First-principles data

RuSi (Pm-3m), in biaxial tension in (100), equal strains in the plane, free along its normal by DFT (r2SCAN) (remark: past the first instability in r2SCAN) => E_strain at 8% biaxial strain 248.2 meV per atom, E_strain at 10% biaxial strain 367.8 meV per atom, E_strain at 12% biaxial strain 501.2 meV per atom, E_strain at 14% biaxial strain 642.6 meV per atom, E_strain at 16% biaxial strain 783.4 meV per atom
a-In-Zn-O (cation ratio In:Zn = 1:3), Zn atom (bonded to 5 O; 3.91 Å from the defect) at an O vacancy with one H 4.1 Å away (charge -1; as H on metal; the missing O was bonded to 1 In and 3 Zn; the metals nearest to the vacant site are In at 1.4 Å, Zn at 1.8 Å, Zn at 2.1 Å, Zn at 2.7 Å and Zn at 3.3 Å) by LAK on r²SCAN geometries (remark: such values missed their lab check; a learned potential made the glass; it may ionize in a larger cell; metals trap two of the electrons, and in HSE06 such forms are almost never as stable as charge +1) => C_Q(⁶⁷Zn) 20.4 MHz
o-HfO₂ (Pca2₁), Y(Hf)–Y(Hf) pair, in its lowest form at each charge by DFT (r2SCAN) (remark: the pair may not be bound; its two charges lie on unlike sites or axes; one charge would lose its carrier to a band; not checked against measurements) => (0/2−) transition level above the valence band -0.04 eV, linear pressure coefficient of ε(0/-2) − E_VBM -10 meV/GPa, ∂(E_CBM − ε(0/-2))/∂P 21 meV/GPa
bare hexagonal La2O3(0001), C atom (in C2H6N; bonded to 3 H and N, and to La of the surface; C-N 1.45 Å, C-surface La 3.11 Å) of the adsorbed product of the step Hf(NMe2)4 → Hf(NMe2)3* + NMe2*, coverage 0.83 per nm² by HSE06 ΔSCF on r²SCAN+rVV10 geometries (remark: not checked against measurements; the product may have lower forms; a little less sure, as it converged slowly) => core-level C 1s binding-energy shift relative to C bonded to 3 H and N in gaseous Hf(NMe2)4, a mean over 8 such atoms -0.56 eV
Zn substituting for W in amorphous W₃₆Si₁₄N₅₀, mean over sites by DFT (r2SCAN) (remark: not checked against measurements; a learned potential made the glass; only 1 site gave a value; sites were chosen for an easy hop of the host's atom) => binding energy with an adjacent tungsten vacancy, positive when binding is favorable 0.40 eV
a-Ga-Zn-O (cation ratio Ga:Zn = 1:2), Ga atom (with a share of the trapped electrons; neighbours O at 1.83, 1.89 and 1.96 Å; nearest metal Zn at 2.55 Å; 1.4 Å from the defect) at an O vacancy (charge 0; the missing O was bonded to 1 Ga and 3 Zn; nearest metals Ga at 1.4 Å, Zn at 1.6 Å, Zn at 2.2 Å, Zn at 2.3 Å and Zn at 3.2 Å) by r²SCAN ΔSCF (remark: not checked against measurements; a learned potential made the glass) => gallium 2p core-level binding energy minus its mean value in the film without defects -1.09 eV
the reaction Al(C2H5)2* + RuCl2(CO)3* → Al(C2H5)2Cl* + RuCl(CO)3* on Al/Ru-terminated RuAl(110) by harmonic transition-state theory on RPBE//rev-vdW-DF2 (remark: a much lower path may exist; only an estimate, as no saddle converged) => log10 of the forward rate constant in site⁻¹ s⁻¹ at 200 °C and unit coverages -1.8, log10 of the forward rate constant in site⁻¹ s⁻¹ at 300 °C and unit coverages 0.7, log10 of the forward rate constant in site⁻¹ s⁻¹ at 400 °C and unit coverages 2.5, log10 of the site-normalized backward rate constant in s⁻¹ at unit coverages, 300 °C -1.9
amorphous SiO2 with 4.1 OH per nm², band of the O-C stretch of CH3 bonded to O (mixed with the Si-O stretch of O bonded to Hf and Si; the 3rd highest in wavenumber of 3 such; 2 modes per cell) at the reacting site before the step O-H* + O-Hf(OMe)3* → (O)2Hf(OMe)2* + MeOH (earlier: Hf(OMe)4 monomer binds at O-H and loses OMe as MeOH), 1.5 nm² cell by r²SCAN+rVV10 (remark: not checked against measurements; one small patch, and a learned potential made the glass) => integrated IR absorption intensity per cell, polarised along the surface normal 350 km/mol
reaction Ni(Me-amd)2(g) + 7/2 CH3OH(g) → Ni(s) + 7/2 CO(g) + 2 N2(g) + 8 CH4(g), Me-amd: N,N'-dimethylacetamidinate by r²SCAN+rVV10//rev-vdW-DF2 (remark: this method missed its lab check, putting depositions too far uphill) => reaction energy (electronic) -1.44 eV, free energy of reaction, ΔGr, at 200 °C and a partial pressure of 1 bar for each gas -8.13 eV, free energy of reaction, ΔGr, at 300 °C and a partial pressure of 1 bar for each gas -9.34 eV, free energy of reaction, ΔGr, at 400 °C and a partial pressure of 1 bar for each gas -10.53 eV
InSb (F-43m), in shear on (111) along [-1-12], other stresses relaxed by RPBE => τ_true(γ = 1.4%) 0.23 GPa, τ_true(γ = 3.5%) 0.56 GPa, τ_true(γ = 7%) 1.16 GPa, τ_true(γ = 10.5%) 1.77 GPa, τ_true(γ = 14%) 2.35 GPa, τ_true(γ = 17.5%) 2.85 GPa
reaction Al(C2H5)3* → Al(C2H5)2* + C2H5* on Al-terminated γ-TiAl(110) precovered with 8.8 Cl per nm², 1.37 nm² cell by rev-vdW-DF2 (remark: this method missed its lab check on clean surfaces' barriers; the surface itself rearranges; the layer rearranges into a lower form than its reference; an adsorbed state may be short-lived; counts from the reactant's rearranged layer; the top may be too high, as its layer is in a higher form than the reactant's; the search may have missed a lower arrangement of the layer; may include a further rebuilding of the surface; the layer is metastable) => activation energy (Ea) relative to the adsorbed reactant state 0.41 eV
Mo(110), with half a layer of O in threefold hollows (2×1), Cl atom (in Cl4W; bonded to W, and to Mo of the surface) of reacted WCl5 (split into Cl4W (on Mo and O) and Cl (on Mo)), coverage 0.89 per nm² by PBEsol ΔSCF on r²SCAN+rVV10 geometries (remark: its lab check passed, but had no case like this; other products may be lower) => Cl 2p3/2 core-level binding energy relative to EF (calibrated against one experimental peak) 198.97 eV
amorphous In-Ga-Zn-O (In:Ga:Zn = 1:3:2), In atom (neighbours O at 2.10, 2.19, 2.20 and 2.51 Å; nearest metal Zn at 2.97 Å; 2.39 Å from the defect) with the most spin in its sphere at an O vacancy holding one H (charge 0; as H on metal; the missing O was bonded to 1 In and 2 Ga; nearest metals Ga at 1.8 Å, Ga at 2.0 Å, In at 2.4 Å, Zn at 3.3 Å and In at 3.6 Å) by HSE06 on r²SCAN geometries (remark: not checked against measurements; a learned potential made the glass; this method's Ga and In couplings were 30 to 70% too small in two measured radicals; the isotropic part lacks core polarization; this form is never the stable one in HSE06) => isotropic ¹¹⁵In HFCC 6759 MHz, principal ¹¹⁵In hyperfine coupling constant of least magnitude 6674 MHz, principal value of A(¹¹⁵In) with the second-largest magnitude 6684 MHz, principal ¹¹⁵In hyperfine coupling constant of greatest magnitude 6919 MHz
a single Co adatom at a B step (with a triangular microfacet) of Ru(0001) by RPBE (remark: the same calculation in r2SCAN+rVV10 missed its lab check on metal adatoms) => E_ads at the step foot (vs. free atom, negative = bound) -3.942 eV
interstitial O near the a-Al₂O₃/a-InGaZn₄O₇ interface, 4.3 Å into the amorphous InGaZn4O7 from interface 1, bonded to 1 Ga + 1 In + 2 Zn at charge 0, bonded to 2 Al + 1 In + 1 Zn at charge -2 by HISS (remark: one site in one model; includes a wider rearrangement of the stack; the defect moves or rebonds away from this site; not converged with the cell's size; its depth differs with its charge; the same calculation in HSE06 missed its lab check) => (0/-2) charge transition level above the VBM of amorphous InGaZn₄O₇ 2.05 eV
ordered Mg₀.₂₅Zn₀.₇₅Se (P-43m), Pd(Mg), an ordered alloy by DFT (r2SCAN) (remark: the spin is unsure) => number of unpaired electrons in the 0 charge state 2, number of unpaired electrons in the -1 charge state 1, μ_Pd in the PAW sphere at defect charge state q = 0 0.93 μB, μ_Pd in the PAW sphere at defect charge state q = -1 0.60 μB
step CHCHCC* → C₂H₂* + C2* on the (131) surface of C54-TiSi₂ (a < b < c) with Si/Ti termination by optB88-vdW//rev-vdW-DF2 (remark: not checked against measurements) => surface reaction energy ΔE, each adsorbate in its own cell 0.08 eV
α-Al₂O₃(0001) (hydroxylated, bridging OH: 15.3 nm⁻²), band of the bend of OH bonded to two Al (the 3rd highest in wavenumber of 7 such; one mode per cell) at the reacting site before the step O-H* + (O)2MoF4* → (O)3MoF3* + HF (earlier: MoF6 binds at O-H and loses F as HF, then the grafted group loses F as HF to another O-H), 1.4 nm² cell by rev-vdW-DF2 (remark: such values missed their lab check in r2SCAN+rVV10) => harmonic vibrational wavenumber ν̃ 879 cm-1
GaN(10-10), with one OH on each top Ga and one H on each top N, after adsorbing 4.1 HCl per nm², 0.99 nm² cell by r²SCAN+rVV10 (remark: a rebuilt layer, which a real surface needn't reach) => ⟨q_Bader⟩ before modification, surface O sites taking up 1 added H -1.26 e, mean QTAIM (Bader) atomic charge of surface O in the modified surface, 1 added H attached -1.24 e
reaction Ir(EtCp)(cod)* → Ir(cyclo[C(CHCH3)CHCHCHCH])(cod)* + H* on Ir(211) precovered with 7.7 CO per nm², 1.82 nm² cell, cod: 1,5-cyclooctadiene by harmonic transition-state theory on optB88-vdW//rev-vdW-DF2 (remark: the same calculation in rev-vdW-DF2 missed its lab check on clean surfaces' barriers; any barrier to entering the layer is left out; may be too fast, as any rise to the separated fragments isn't counted) => log10 of the reactive sticking coefficient at 300 °C, neglecting site blocking by the layer 0.0
CH3C(CH3)NCHCH2 adsorbed on Al-terminated Ni2Al3(10-11) by RPBE//rev-vdW-DF2 (remark: the same calculation in rev-vdW-DF2 missed its lab check) => Ead (negative = bound) -1.65 eV, formation energy referenced to gas-phase CH₄, NH₃ and H₂ 4.85 eV
MoC (P-6m2), Li(Mo) by DFT (r2SCAN) => q_Bader(Li) 0.85 e, Li magnetic moment 0 μB, trace of the relaxation volume tensor -0.8 Å^3, d_min(Li-C) 2.30 Å, d_min(Li-Mo) 2.74 Å
bare bixbyite In2O3(111), Ta atom (in Cl4Ta; bonded to 4 Cl, and to 2 O of the surface) of reacted TaCl5 (split into Cl4Ta (on In and O) and Cl (on In)), coverage 0.56 per nm² by PBEsol ΔSCF on r²SCAN+rVV10 geometries (remark: its lab check passed, but had no case like this; its calibration, in a metal, may not carry over; other products may be lower; less sure for a transition metal in a compound) => Ta 4f7/2 BE (vs. E_vac of the adsorbate-free surface, one-point calibration to experiment) 30.88 eV
amorphous In-Ga-Zn oxide (In:Ga:Zn = 1:2:1), O atom (neighbours Ga at 1.90 Å (which has 4 O), Zn at 1.99 Å (4 O), Zn at 2.00 Å (5 O), In at 2.19 Å (5 O)), defect-free, quenched sample 5, rearranged to a lower form, 1 eV broadening, energy scale calibrated to ZnO's measured peak by LAK with a full core hole on r²SCAN geometries (remark: not checked against measurements; a learned potential made the glass) => O K-edge XAS peak cross-section (1st of 2 peaks) 1.37 Mb, O K-edge absorption cross section at the 2nd of 2 peaks 0.57 Mb
CH₃CHCHC* → CH₂CHCHC* + H*, Al/Cu-terminated θ-CuAl₂(101) by harmonic transition-state theory on rev-vdW-DF2 (remark: this method missed its lab check on barriers; the surface itself rearranges) => log10 of the site-normalized backward rate constant in s⁻¹ at unit coverages, 300 °C 4.9
S GB diffusion in fcc Cu (along the Σ7 (321)[-111] symmetric tilt GB) by RPBE (remark: the same calculation in r2SCAN missed its lab check; may depend on the cell's width) => activation energy in the easiest direction minus the bulk value -0.24 eV, effective boundary activation energy with segregation, Qgb + E_seg, minus the bulk activation energy (lowest-Q direction) -1.15 eV
amorphous In-Ga-Zn-O (In:Ga:Zn = 10:1:1), O atom (bonded to 4 In; 3.72 Å from the defect) at interstitial H (charge -1; as a hydroxyl; nearest metals In at 2.4 Å, In at 2.7 Å, In at 2.8 Å, Ga at 2.9 Å and In at 3.4 Å) by HSE06 on r²SCAN geometries (remark: such values missed their lab check; a learned potential made the glass; the structure isn't a minimum in HSE06; it may ionize in a larger cell; metals trap two of the electrons, and in HSE06 such forms are almost never as stable as charge +1; includes a lasting rearrangement of the glass) => C_Q(¹⁷O) -3.79 MHz
PdSi (Pnma), free-standing 1.21 nm thick (010) film, 7 atomic layers, 300 K, current along [001] by DFT (r2SCAN) (remark: not checked against measurements) => conductance per unit width in the ballistic limit 6.10 G₀/nm, G_ballistic/A 0.391 ×10¹⁵ S/m², Sharvin conductance per unit area relative to the bulk value 0.856, conductivity relative to bulk at the same constant relaxation time 0.539
abstraction reaction Nb(CH₃)₃Cl₂ + OH → Nb(CH₂)(CH₃)₂Cl₂ + H₂O in the gas phase by ωB97M-V//ωB97X-D3(BJ) (remark: this method missed its lab check on transition metals' reaction enthalpies; a species has a lower, rearranged form) => ΔH_rxn at 298 K -84.4 kJ/mol, reaction Gibbs free energy (T = 100 °C, p = 1 bar) -91.6 kJ/mol, reaction Gibbs free energy (T = 200 °C, p = 1 bar) -93.9 kJ/mol, reaction Gibbs free energy (T = 300 °C, p = 1 bar) -96.2 kJ/mol, reaction Gibbs free energy (T = 400 °C, p = 1 bar) -98.6 kJ/mol
fivefold-coordinated site on GaF₃(01-12), reaction Ga* + 3 F* + SiBr4(g) → Ga vacancy + GaF2Br(g) + SiFBr3(g) at a top Ga atom (originally bonded to 5 F), 2.01 nm² cell by ωB97M-V//r²SCAN+rVV10 (remark: r2SCAN+rVV10 missed its lab check on which materials etch) => overall reaction energy per atom removed 3.44 eV
CaO (Fm-3m), in tension along [111], other stresses relaxed by RPBE (remark: past the first instability in r2SCAN) => true stress at 20% tensile strain 33.0 GPa, true stress at 22.5% tensile strain 35.7 GPa, true stress at 25% tensile strain 38.1 GPa, true stress at 27.5% tensile strain 40.2 GPa, true stress at 30% tensile strain 41.8 GPa, true stress at 32.5% tensile strain 43.0 GPa
hydroxylated wurtzite ZnO(0001), with 5.6 bridging OH per nm², reaction O-ZnMe* + H2O → O-Zn(OH)* + CH4 (co-reactant's ligand exchange; following O-H* + ZnMe2 → O-ZnMe* + CH4; the grafted Zn is bonded to one O and one OH of the surface), 1.08 nm² cell by transition-state theory on HSE06-D3(BJ)//r²SCAN+rVV10 (remark: r2SCAN+rVV10 missed its lab check on barriers; a lower path may exist; the barrier may be largely the molecule's release from another site; the polar slab has an unscreened field) => log₁₀ of the rate of crossing the barrier from the gas, per free site, in s⁻¹, at p = 1 Torr and T = 200 °C -0.9, log₁₀ of the rate of crossing the barrier from the gas, per free site, in s⁻¹, at p = 1 Torr and T = 300 °C -0.5, log₁₀ of the rate of crossing the barrier from the gas, per free site, in s⁻¹, at p = 1 Torr and T = 400 °C -0.2, log10 of the rate coefficient in s⁻¹ for crossing the barrier out of the adsorbed state at 100 °C -4.4, log10 of the rate coefficient in s⁻¹ for crossing the barrier out of the adsorbed state at 200 °C -0.8, log10 of the rate coefficient in s⁻¹ for crossing the barrier out of the adsorbed state at 300 °C 1.6